Computed values

MgScCuAg3 (R3m)
functional: r²SCAN-L
enthalpy of formation: -0.08 eV atom⁻¹

Rh2NiIn4 (I4/mmm)
functional: r²SCAN+rVV10
enthalpy of formation: -0.35 eV atom⁻¹

AcAgOSe (P4/nmm)
functional: GGA-PBEsol
enthalpy of formation: -2.02 eV atom⁻¹

Ru3Pt (Pm-3m)
functional: HSE
electronic density of states near the Fermi level (within about 0.4 eV): 0.727 states/eV per atom

Ga3AlAsP3 (Pmm2)
functional: GGA-PBEsol
enthalpy of formation: -0.41 eV atom⁻¹

orthorhombic FeTe2
functional: r²SCAN
VRH shear modulus G: 80.29 GPa
VRH-averaged elastic modulus E: 189.1 GPa
VRH Poisson's ratio: 0.178
vL (polycrystal): 5.016 km/s
speed of sound (shear waves, polycrystal): 3.140 km/s

AgBS2 (I-42d), -1% biaxial strain in the (001) plane
functional: M06-HF
theoretical bandgap: 7.88 eV

Mg2Cd3Se2Te3 (Imm2), at 8 GPa
functional: r²SCAN
remark: without LO-TO splitting
ω_max(Γ): 346 cm-1

HfSnS4 (I-4)
functional: r²SCAN
wavenumber of the lowest-lying optical phonon at the Brillouin zone centre (negative if imaginary): 71.37 cm-1
average κL at room temperature: 1.276 W/m-K
300 K lattice thermal conductivity (LTC) transverse to the c axis: 1.043 W/m-K
lattice thermal conductivity in the c direction at room temperature: 1.744 W/m-K
average κL at room temperature (isotopically pure): 1.280 W/m-K

AuInS2 (P-4m2)
functional: revPBE0
theoretical bandgap: 0.96 eV

LaAlGe (P-6m2)
functional: HSE
wavenumber of the lowest-lying optical phonon at the Brillouin zone centre (negative if imaginary): -37.92 cm-1

Hf2MoAl3 (R-3m)
functional: rSCAN
electronic density of states near the Fermi level (within about 0.2 eV): 0.599 states/eV per atom

CrW2 (C2/m)
functional: r²SCAN
enthalpy of formation: 0.16 eV atom⁻¹

ScLaO3 (C2/c)
functional: r²SCAN
remark: doubtful
electron effective mass m*: 1.34 mₑ

Pt2Au (Fd-3m)
functional: AM05
remark: doubtful
electronic density of states near the Fermi level (within about 0.2 eV): 0.468 states/eV per atom

Al2In2PAs3 (C2/m), +3.6% biaxial strain in the (001) plane, other dimensions held
functional: GGA-PBEsol
wavenumber of the lowest-lying optical phonon at the Brillouin zone centre (negative if imaginary): 35.66 cm-1

CaMg5Bi4 (P-3m1)
functional: GGA-PBEsol
enthalpy of formation: -0.41 eV atom⁻¹

NbZr2CN2 (I4mm)
functional: HSE
theoretical bandgap: 0.00 eV

Rh4Cu (I4/m)
functional: GGA-PBEsol
elastic stiffness constant C33: 390.1 GPa
elastic stiffness constant C44: 167.3 GPa
Γ-point frequency of the computational cell's topmost phonon branch: 231.4 cm-1
VRH Poisson's ratio: 0.288
vL (polycrystal): 6.071 km/s
speed of sound (shear waves, polycrystal): 3.313 km/s

Cs2H2S (C2/c)
functional: r²SCAN
wavenumber of the lowest-lying optical phonon at the Brillouin zone centre (negative if imaginary): 31.67 cm-1
mean high-frequency relative permittivity: 3.428
n∞ (orientational average): 1.852

HfSnSe2Te2 (Pm)
functional: r²SCAN
remark: doubtful: it includes the strain energy of another functional's geometry
enthalpy of formation: -0.74 eV atom⁻¹

Fe9Ge (C2/m), at 5 GPa
functional: HSE
theoretical bandgap: 0.00 eV

Mg3BiClI2 (Pm)
functional: GGA-PBEsol
compression modulus: 17 GPa

Ba2VO4 (I4/mmm), +3% biaxial strain in the (100) plane, other dimensions held
functional: GGA-PBEsol
net magnetization: 0.11 Bohr magnetons per atom

Ca4RuIr3Ga2Si2 (Fmm2)
functional: PET-MAD-S 1.6 (machine-learned potential)
speed of sound (shear waves, polycrystal): 2.472 km/s
Debye temperature from elastic constants: 295.1 K

WSTe (Cm)
functional: r²SCAN+rVV10
volume: 21.7 Å³ per atom

PbSWO6 (P3)
functional: GGA-PBEsol
density ρ: 6.569 g/cm³
mean distance to the closest neighbouring atom: 1.740 Å
lattice parameter a: 5.367 Å
c: 5.261 Å
avg. NN distance at the Pb site (9 neighbors): 2.758 Å

CoNiW2As4 (P-3m1)
functional: DFT-LDA
volume: 14.5 Å³ per atom

TaV5C3 (R3)
functional: HSE
electronic density of states near the Fermi level (within about 0.2 eV): 0.324 states/eV per atom

Ta2ZrGe6 (C222)
functional: r²SCAN+rVV10
enthalpy of formation: -0.34 eV atom⁻¹

Ba2NiLi (R3m)
functional: GGA-PBEsol
electronic density of states near the Fermi level (within about 0.2 eV): 1.027 states/eV per atom
average vF: 2.414 10⁵ m/s
VRH shear modulus G: 6.06 GPa
VRH-averaged elastic modulus E: 15.69 GPa
elastic stiffness constant C11: 26.19 GPa
elastic stiffness constant C12: 12.22 GPa

baddeleyite-type TiO2 (P21/c), +3% shear strain between [100] and [010]
functional: GGA-PBEsol
static εr: 27.5
measured: unstrained TiO2 (rutile, P42/mnm): static permittivity 100 (ceramic)